Calculated properties

Q: What does r2SCAN+rVV10 give for RaCuS3 (radium copper sulfide) (P21, monoclinic)?
A: The states at Fermi level with spin-orbit coupling is 0.58 per eV per atom.

Q: What does r²SCAN give for Pd8Ga2As (C2/m)?
A: The formation energy is -0.48 eV per atom.

Task: estimate the r2SCAN+rVV10 result for MgBr2 (magnesium bromide) (R-3m, rhombohedral).
Answer: volume 26.6 Å³ per atom

Task: estimate the r²SCAN result for YRh2Zn3 intermetallic (Cmcm, orthorhombic).
Answer: unscreened plasma energy of free electrons 4.25 eV, least unscreened plasma energy over polarisations 3.01 eV, lowest plasmon 12.96 eV, plasmonic quality −ε1/ε2 at 633 nm 0.28, sunlight absorbed by an opaque piece 40 % and daylight through a 10 nm film 30 %

Q: What does r2SCAN+U give for BaLaCrO4 (I4mm)?
A: The gap slope with pressure is -33.3 meV/GPa, the calculated gap slope with log volume is 4.79 eV, the calculated least direct gap slope with log volume is 3.81 eV, the log moment slope with log volume is 0.24 and the hydrostatic bulk modulus is 144 GPa.

Q: What does HSE give for C16H18N4S2 (P21/c, monoclinic)?
A: The calculated least direct gap is 3.04 eV and the calculated band gap with spin-orbit coupling is 3.03 eV.

Task: estimate the r²SCAN result for CoAl6Si2 (cobalt aluminum silicide) (P-62m, hexagonal).
Answer: unscreened plasma energy of free electrons 5.13 eV, least unscreened plasma energy over polarisations 3.94 eV, lowest plasmon 17.67 eV, sunlight absorbed by an opaque piece 36 %, daylight through a 10 nm film 9 % and width of hyperbolic range 0.00 eV

Q: What does r2SCAN+rVV10 give for NaTlNpCl5 (sodium thallium neptunium chloride) (C2/c, monoclinic)?
A: The formation energy is -2.01 eV per atom.

Q: What does r2SCAN+rVV10 give for W2MoTe4S2 (P3m1)?
A: The states at the Fermi level is 0.056 per eV per atom.

Q: What does r2SCAN+rVV10 give for PdK2I2Br2 (Pmm2, orthorhombic)?
A: The electrons per atom (filled shells, K 3p) is 6.0, the band centre from the valence band top (filled shells, K 3p) is -12.93 eV, the electrons per atom (filled shells, Pd 4d) is 9.1, the band centre from the valence band top (filled shells, Pd 4d) is -1.78 eV, the electrons per atom (filled shells, I 5p) is 5.4 and the band centre from the valence band top (filled shells, I 5p) is -1.69 eV.

Q: What does HSE give for Sc2PuI6 (scandium plutonium iodide) (C2/m, monoclinic)?
A: The calculated least direct gap is 0.56 eV.

Q: What does r²SCAN give for Nb2O3 (niobium oxide) (R-3, rhombohedral)?
A: The mean Bader charge (Nb) is 1.90 e and the mean Bader charge (O) is -1.27 e.

Task: estimate the r²SCAN result for TaCaSbO6 (P-31c, trigonal).
Answer: shear modulus 53.5 GPa, Young's modulus 138 GPa, Poisson ratio 0.29, density 6.05 g/cm³, hydrostatic bulk modulus 95.3 GPa and universal anisotropy index 0.95

Task: estimate the r2SCAN+rVV10 result for CrNbTe5 (chromium niobium telluride) (P21/m, monoclinic).
Answer: mean Bader charge (Cr) 0.98 e, mean Bader charge (Nb) 1.28 e and mean Bader charge (Te) -0.45 e

Task: estimate the r2SCAN+rVV10 shifted to the HSE06 gap result for Rb2AgAuBr6 (rubidium silver gold bromide) (I4/mmm, tetragonal).
Answer: calculated onset above band gap 0.13 eV, onset of direct absorption at 10 per μm 0.93 eV, direct absorption at 589 nm 35 per μm and efficiency of an ideal solar cell 0.5 μm thick by direct absorption 20.6 %

Q: What does r²SCAN give for Pd4CuZn3 intermetallic (I4/mmm, tetragonal)?
A: The volume is 13.7 Å³ per atom.

Q: What does r²SCAN give for Mg5AgAu4 intermetallic (P4/mmm, tetragonal)?
A: The states at the Fermi level per eV per atom of its element (Ag 4d) is 0.027 and the states at the Fermi level per eV per atom of its element (Au 5d) is 0.046.

Q: What does r²SCAN give for SrGa2Se4O12 (P-1, triclinic)?
A: The bulk modulus is 61 GPa.

Task: estimate the r2SCAN+rVV10 shifted to the HSE06 gap result for CaBaGeSe4 (P21/m, monoclinic).
Answer: refractive index at long wavelengths 2.40, electronic permittivity 5.77, refractive index at 589 nm 2.56, birefringence at long wavelengths 0.026, birefringence at 589 nm 0.049 and onset of direct absorption at 1 per μm 2.60 eV

Q: What does r2SCAN+rVV10 give for In4As3Te (I-42m, tetragonal)?
A: The states at Fermi level with spin-orbit coupling is 0.30 per eV per atom.

Task: estimate the r2SCAN+U result for CsMoF5 (cesium molybdenum fluoride) (C2/c, monoclinic).
Answer: mean Bader basin volume (Cs) 35.1 Å³, mean Bader basin volume (Mo) 10.7 Å³ and mean Bader basin volume (F) 16.6 Å³

Q: What does HSE give for TlAgNpCl6 (thallium silver neptunium chloride) (P-31c, trigonal)?
A: The calculated least direct gap is 2.58 eV.

Q: What does r²SCAN give for Ir2ZrIn intermetallic (I4/mmm, tetragonal)?
A: The unscreened plasma energy of free electrons is 5.23 eV, the least unscreened plasma energy over polarisations is 2.26 eV, the lowest plasmon is 14.41 eV, the sunlight absorbed by an opaque piece is 43 %, the daylight through a 10 nm film is 17 % and the width of hyperbolic range is 1.34 eV.

Q: What does r²SCAN give for Sr2Zn5Ga3 intermetallic (P-4m2, tetragonal)?
A: The shear modulus is 28.8 GPa, the Young's modulus is 74.2 GPa, the Poisson ratio is 0.29, the density is 5.86 g/cm³, the hydrostatic bulk modulus is 58.0 GPa and the universal anisotropy index is 0.52.

Q: What does r2SCAN+U give for PbVWO6 (lead vanadium tungsten oxide) (C2, monoclinic)?
A: The net magnetic moment is 0.11 μB per atom.

Task: estimate the r2SCAN+rVV10 result for C5H5CuN4 (Pca21, orthorhombic).
Answer: mean Bader charge (Cu) 0.78 e, mean Bader charge (C) 0.69 e, mean Bader charge (N) -1.36 e and mean Bader charge (H) 0.24 e

Task: estimate the r²SCAN result for LaMoBO6 (P21/c).
Answer: gap slope with pressure -21.4 meV/GPa, calculated gap slope with log volume 2.17 eV, calculated least direct gap slope with log volume 1.95 eV and hydrostatic bulk modulus 101 GPa

Task: estimate the r²SCAN result for HfTi2PtN (hafnium titanium platinum nitride) (P4/mmm, tetragonal).
Answer: mean Bader basin volume (Hf) 12.6 Å³, mean Bader basin volume (Ti) 10.0 Å³, mean Bader basin volume (Pt) 29.3 Å³ and mean Bader basin volume (N) 11.0 Å³

Task: estimate the r²SCAN result for Sr6Ga2N (strontium gallium nitride) (P21/c, monoclinic).
Answer: nearest neighbours (Sr–N) 2.57 Å and nearest neighbours (Sr–Ga) 3.25 Å

Task: estimate the r²SCAN result for InV4C2P (P-6m2, hexagonal).
Answer: field gradient Vzz (In) -19.5 ×10²¹ V/m², field gradient's asymmetry (In) 0.00, quadrupole coupling size (In) 364 MHz, highest NQR line (In) 60.6 MHz, field gradient Vzz (C) 0.24 ×10²¹ V/m² and field gradient's asymmetry (C) 0.00

Task: estimate the r²SCAN result for MgTaB4 (magnesium tantalum boride) (P6/mmm, hexagonal).
Answer: bulk modulus 210 GPa

Q: What does r2SCAN+rVV10 give for NaNpCl5 (sodium neptunium chloride) (C2/c, monoclinic)?
A: The sizes of spin moments (with spin-orbit coupling, Np) is 2.69 μB and the net spin moment (with spin-orbit coupling) is 2.87 μB per formula unit.